{"formula": "amorphous InGaZnO4 generated with a cooling rate of 3 K/ps", "case": "O atom (bonded to 1 In, 2 Ga and 1 Zn; 3.80 Å from the defect) at an O vacancy (charge 0; the missing O was bonded to 3 In; nearest metals In at 1.7 Å, In at 2.1 Å, In at 2.4 Å, Ga at 2.9 Å and Ga at 3.5 Å)", "xc": "LAK on r²SCAN geometries", "remark": "such values missed their lab check; a learned potential made the glass", "nuclear quadrupole coupling constant C_Q of ¹⁷O [MHz]": -2.43}